{"compound": "B2CMg2", "space_group": "C2/m", "method": "HSE06", "remark": "doubtful: the cell and its end members may not have kept one structure", "Mg2C3–Mg2B3 mixing energy (C2/m endmembers as reference) [meV per atom]": -110.2}